Simulation summary

We ran optB86b-vdW on r2SCAN geometries on Mo migration by the interstitial mechanism in TaB2 (P6/mmm) (remark: not checked against measurements) and found that its migration barrier (within the (001) plane) is 2.63 eV, its upper bound on the migration barrier (in all three dimensions) is 2.94 eV, its solution energy at the highest saddle (against bulk Mo) is 11.83 eV, its energy of the true interstitial above the lowest form, where it takes a host atom's site is 1.71 eV and its migration barrier as a true interstitial, never resting on a host atom's site is 1.10 eV.
When the reaction Ge-Se + HCl → Ge-Cl + H-Se of one molecule with one Ge-Se bond in glassy GeSe2 (one site chosen for a low-lying TS, d(Ge–Se) = 2.5 Å, ∠Ge–Se–Ge = 93°, 3 Se on the attacked Ge, 2 Ge on the leaving Se) is calculated with rev-vdW-DF2 on r2SCAN+rVV10 geometries (remark: not checked against measurements; a learned potential made the glass), the energy of the molecule beside the bond before it reacts (relative to the free gas and the empty glass) is -0.43 eV.
When the Cu-H pair (Cu on Ru's site and interstitial H) in Ru (P63/mmc) (96-site supercell, 4.27 Å apart, sharing 1 host neighbour, H beside 6 Ru) is calculated with r2SCAN meta-GGA (remark: not checked against measurements), the binding energy (positive if they attract) is -0.005 eV.
When the reaction Si(SiH3)2F-SiH3 + NH2O⁻ (Si-Si cleavage, aqueous, Si cluster model) (3 added explicit waters, c(etchant) = 1 mol/L, along the associative path) is calculated with PBE0-D3(BJ)/SMD//B3LYP-D4 (remark: this method missed its lab check), the Gibbs energy of the first intermediate relative to the separated reactants (adduct, 25 °C) is -10.0 kJ/mol, the Gibbs energy of the second transition state relative to the separated reactants (Si-O forms, 25 °C) is 13.6 kJ/mol, the Gibbs energy of the second intermediate relative to the separated reactants (adduct, 25 °C) is 4.0 kJ/mol, the Gibbs energy of the third transition state relative to the separated reactants (Si-Si breaks, 25 °C) is 36.8 kJ/mol, the Gibbs energy of the third intermediate relative to the separated reactants (with the bond broken and a new group on the center, 25 °C) is 3.1 kJ/mol and the Gibbs energy of the fourth transition state relative to the separated reactants (H transfer, 25 °C) is 7.6 kJ/mol.
When an O atom (neighbours Zn at 1.96 Å (which has 4 O), Zn at 1.98 Å (4 O), In at 2.14 Å (5 O), In at 2.46 Å (5 O); 3.73 Å from the defect) at an O vacancy (charge +2; the missing O was bonded to 5 Zn; nearest metals Zn at 2.0 Å, Zn at 2.1 Å, Zn at 2.1 Å, Zn at 2.5 Å and Zn at 2.5 Å) in amorphous In-Zn oxide (In:Zn = 1:2) (1 eV broadening, energy scale calibrated to ZnO's measured peak) is calculated with r2SCAN with a full core hole (remark: not checked against measurements; a learned potential made the glass; includes a lasting rearrangement of the glass), the peak cross-section of the O K-edge absorption (1st of 2 peaks) is 0.82 Mb and the peak cross-section of the O K-edge absorption (2nd of 2 peaks) is 0.90 Mb.
When an O atom (bonded to 1 Ga and 2 Zn; 3.78 Å from the defect) at an O vacancy holding one H (charge -1; as H on metal; the missing O was bonded to 2 In and 1 Ga; nearest metals In at 1.9 Å, In at 2.1 Å, Ga at 2.4 Å, Ga at 3.3 Å and Ga at 3.4 Å) in amorphous In-Ga-Zn oxide (In:Ga:Zn = 3:2:1) is calculated with HSE06 on r2SCAN geometries (remark: such values missed their lab check; a learned potential made the glass; it may ionize in a larger cell; metals trap two of the electrons, and in HSE06 such forms are almost never as stable as charge +1), the quadrupole coupling C_Q of ¹⁷O is 5.31 MHz.
We ran HSE06 ΔSCF on r2SCAN+rVV10 geometries on a C atom (in C3H9NOZr; bonded to 3 H and C) of the adsorbed product of the step (O)2Zr(NEtMe)2* + H2O → (O)2Zr(NEtMe)(OH)* + HNEtMe (earlier: Zr(NEtMe)4 binds at O-H and loses NEtMe as HNEtMe, then the grafted group loses NEtMe as HNEtMe to another O-H) on hydroxylated monoclinic ZrO2(-111) surface (4.5 bridging OH/nm²) (areal coverage of 0.75 per square nanometer) (remark: not checked against measurements; the product may have lower forms) and found that its core-level C 1s binding-energy shift (relative to C bonded to 3 H and C in gaseous Zr(NEtMe)4) is -0.60 eV.
We ran LAK on r2SCAN geometries on an O atom (bonded to 3 In and 1 Ga; 2.86 Å from the defect) at an O vacancy holding two H (charge +2; as one H on metal and a hydroxyl; the missing O was bonded to 2 In and 2 Ga; nearest metals Ga at 1.9 Å, In at 2.2 Å, In at 2.3 Å, Ga at 3.3 Å and Ga at 3.5 Å) in In-Ga-O in the amorphous phase (In:Ga at. ratio 2:1) (remark: such values missed their lab check; a learned potential made the glass) and found that its quadrupole coupling C_Q of ¹⁷O is -3.09 MHz.
When gaseous Co(CO)2(NO)(SMe2)⁺ (doublet, cation of: dicarbonyl(dimethyl sulfide)(nitrosyl)cobalt) is calculated with ωB97X-D3(BJ), the Hirshfeld charge on the Co atom is 0.13 e, the Hirshfeld charge on each carbonyl ligand is 0.16 e, the Hirshfeld charge on the nitrosyl ligand is 0.15 e, the Hirshfeld charge on the dimethyl sulfide ligand is 0.40 e, the Hirshfeld spin population on the Co atom is 1.71 and the Hirshfeld spin population on each carbonyl ligand is 0.01.
We ran HSE06//r2SCAN+rVV10 on the reaction 1/2 H2(g) → H(surface) on clean rutile SnO2(110) surface with 14.0 H nm⁻² adsorbed (simulation cell with a 1.29 nm² cross-section parallel to the surface) (remark: not checked against measurements; a rebuilt layer, which a real surface needn't reach; electrons probably enter the slab's conduction band, so it's sensitive to the cell and method; sensitive to the slab's thickness) and found that its mean reaction energy (from zero up to this coverage) is -0.50 eV and its mean reaction energy (from 9.3 per nm² up to this coverage) is -0.20 eV.
We ran rev-vdW-DF2 on the reaction AlH(iPr-amd)* → AlH* + iPr-amd* on Al-terminated Ni2Al3(10-11) (iPr-amd: N,N'-diisopropylacetamidinate) (remark: this method missed its lab check) and found that its activation barrier from the adsorbed reactant is 1.27 eV.
When the band of the Si-N stretch of NH2 bonded to Hf and Si (2 modes per cell) at the reacting site after the step N-HfCl(NH2)2* + NH3 → N-Hf(NH2)3* + HCl (earlier: HfCl4 binds at N-H and loses Cl as HCl, then NH3 replaces the grafted group's Cl with NH2, releasing HCl (twice)) on (0001) surface of β-Si3N4 bearing 6.0 NH2 and 6.0 NH per square nanometer (cell covering 1.5 square nanometres) is calculated with rev-vdW-DF2 (remark: such values missed their lab check in r2SCAN+rVV10; the product may have lower forms; less sure, as it couples to atoms that were held), the harmonic wavenumber (intensity-weighted mean) is 768 cm-1.
We ran HSE06 on r2SCAN geometries on an In atom (bonded to 6 O; 2.49 Å from the defect) at interstitial H (charge +1; as a hydroxyl; nearest metals Ga at 2.4 Å, In at 2.5 Å, Zn at 2.6 Å, Zn at 2.7 Å and In at 3.2 Å) in amorphous In-Ga-Zn oxide (In:Ga:Zn = 2:1:3) (remark: such values missed their lab check, which had only other elements; a learned potential made the glass; includes a lasting rearrangement of the glass) and found that its quadrupole coupling C_Q of ¹¹⁵In is 183 MHz.
We ran r2SCAN on HSE06 geometries on Si-site vanadium adjacent to Si-site Sc in 4H-SiC (4H polytype, charge +1, spin 1/2, on the quasi-cubic site of Si and the quasi-cubic site of Si, about C1 symmetry, nucleus: V with 4 C at 1.83 to 1.93 Å, part of the defect, 5.13 Å from the atom with the most spin) (remark: not checked against measurements) and found that its quadrupole coupling eQVzz/h of ⁵¹V is 3.71 MHz.
We ran r2SCAN with semicore states on an O atom (bonded to 3 Ga at 1.85 to 1.86 Å) in In-Ga-O in the amorphous phase (In:Ga at. ratio 1:5) (defect-free quenched configuration #7) (remark: such values missed their lab check; a learned potential made the glass) and found that its quadrupole coupling C_Q of ¹⁷O is 6.88 MHz.
When the reaction NiCp(NO)* → Ni(Cp)* + NO* on Ni-terminated δ-Ni2Si(100) (axes b < a < c) precovered with 3.8 Cl per nm² (1.05 nm² of surface per periodic cell) is calculated with harmonic transition-state theory on r2SCAN+rVV10//rev-vdW-DF2 (remark: the same calculation in rev-vdW-DF2 missed its lab check on clean surfaces' barriers; the layer rearranges into a higher form than its reference, and a lower one may exist; may be too fast, as any rise to the separated fragments isn't counted), the log10 of the reaction probability per collision from the gas (300 °C, if the layer doesn't block it) is 0.0.
When interstitial oxygen near the interface between amorphous La2O3 and the underlying amorphous SiO2 (at a depth of 3.3 Å in amorphous La2O3 from interface 1, bonded to 3 La + 1 O for q = 0 and to 4 La for q = -2) is calculated with HSE06 hybrid DFT (remark: one site in one model; the defect moves or rebonds away from this site; not converged with the cell's size; this method missed its lab check; includes rebonding), the mass-weighted displacement ΔQ between the charge states (0/-2) is 24.0 amu^½ Å.
When the etch reaction CaF2(s) + 2 HBr(g) → CaBr2(g) + 2 HF(g) of bulk CaF2 (Fm-3m) is calculated with rev-vdW-DF2//r2SCAN+rVV10 (remark: only r2SCAN+rVV10 has a lab check's verdict), the overall reaction energy per atom removed is 3.71 eV.
When a surface Hf atom (bonded to 6 O, and to I of the adsorbate; 1.3 Å below the adsorbate-free surface's top heavy atom; one of 4 alike) beside reacted SiI4 (split into I3Si (on Hf and O) and I (on Hf)) on bare monoclinic HfO2(-111) (coverage 0.76 per nm²) is calculated with PBEsol ΔSCF on r2SCAN+rVV10 geometries (remark: its lab check passed, but had no case like this; its calibration, in a metal, may not carry over; other products may be lower; less sure for a transition metal in a compound), the core-level Hf 4f7/2 binding energy (from the vacuum level of the adsorbate-free surface, calibrated to one measured line) is 21.16 eV.
We ran optB86b-vdW on r2SCAN geometries on Zn migration by the vacancy mechanism in HfC (Fm-3m) (on Hf's site, paired with a vacancy of Hf) (remark: the same calculation in r2SCAN missed its lab check) and found that its activation energy of diffusion at a fixed vacancy concentration is 2.82 eV.
When diffusion of the pair of substitutional W and a vacancy on Rh sites along the Σ3 (111)[1-10] symmetric tilt grain boundary in CsCl-type RhAl is calculated with DFT (PBEsol) (remark: not checked against measurements; a path might leave an antisite behind), the migration barrier (along [1-10]) is 2.66 eV, the migration barrier (along [11-2]) is 2.66 eV, the migration barrier in the easiest direction minus the bulk's is -1.08 eV and the migration barrier in the easiest direction minus the bulk's, plus the segregation energy is -1.95 eV.
When the O–Li complex (O_N–Li_Al) in AlN (charge +1, spin 1, about Cs symmetry, nucleus: N with 4 Al at 1.88 to 1.90 Å, 2.93 Å from the atom with the most spin, mean of 2 alike) is calculated with r2SCAN on HSE06 geometries, the quadrupole coupling eQVzz/h of ¹⁴N is 0.21 MHz and the net spin on the atom (in its Voronoi cell) is 0.046 electrons.
When α-In2Se3-type AlGaSeTe2 monolayer, atomic planes Te/Al/Se/Ga/Te from bottom to top (reversed form (fourfold metal on top), relaxed cell, vs. polar form with fourfold metal at bottom) is calculated with r2SCAN+rVV10 (remark: not checked against measurements; the gap closes away from the polar form, so it's sensitive to the k-mesh; the polar form is unstable), the energy relative to the polar form is -314.07 meV per 5-atom cell.
When Y dissolved in cubic Rh (No. 225) is calculated with r2SCAN meta-GGA (remark: this method missed its lab check on differences between solutes), the equilibrium activation energy of diffusion by vacancies, from its most stable site is 3.14 eV.